MgZnSi2O6 (R3); SevenNet-l3i5 (machine-learned potential); formation energy: -2.4 eV per atom
MgAu₃ (Pm3̄m); SevenNet-0 (machine-learned potential); formation energy: -0.4 eV per atom